Simulation summary

r²SCAN run on reduced-density amorphous InGaZnO4 (ρ = 4.75 g cm⁻³), O atom (bonded to 2 In and 1 Ga; 2.96 Å from the defect) at an O vacancy holding one H (charge -1; as H on metal; the missing O was bonded to 2 In and 1 Zn; nearest metals Zn at 1.8 Å, In at 2.3 Å, In at 2.3 Å, Ga at 3.2 Å and Ga at 3.7 Å) (remark: such values missed their lab check; a learned potential made the glass; metals trap two of the electrons, and in HSE06 such forms are almost never as stable as charge +1; the sign means little, as η is near 1) finished: ¹⁷O C_Q = 5.36 MHz, EFG asymmetry parameter η = 0.92
r2SCAN+rVV10 run on amorphous Al2O3 surface with an OH density of 7.2 nm⁻², reaction O-H* + Si(nPr)Cl3 → O-Si(nPr)Cl2* + HCl (Si(nPr)Cl3 = trichloro(propyl)silane), 1.11 nm² periodic slab model (remark: this method missed its lab check on barriers; includes a surface proton's move; one patch of a glass that a learned potential made; other bonds change too; the slab has a lower form) finished: transition-state energy relative to the adsorbed state = 0.18 eV
LAK on r2SCAN+rVV10 geometries run on 2H-WSe2 (space group P63/mmc) with Nb replacing 3.12% of the W atoms (5.0×10²⁰ cm⁻³), layered bulk, neutral dopants in a periodic supercell, undoped r2SCAN+rVV10 lattice parameters, without SOC (remark: not checked against measurements) finished: depth of E_F below the valence-band edge for rigid undoped-host bands with the same hole count = 0.264 eV, rigid-band density of states at the Fermi level of the undoped host at the same hole concentration = 4.2e+21 per eV per cm³
r2SCAN+rVV10 run on tetragonal (P42/nmc) phase of Hf0.5Zr0.5O2 doped with Sc on 6.25% of cation sites, with 1.56% of the O sites vacant for charge compensation, lattice-matched to the polar phase's (111) plane under +3% biaxial strain, own minimum-energy orientation, cation disorder from a single Hf15Zr15Sc2O63 SQS (remark: not checked against measurements; the tetragonal cell is distorted, and is tetragonal only on average) finished: average high-frequency dielectric constant ε_∞ = 4.82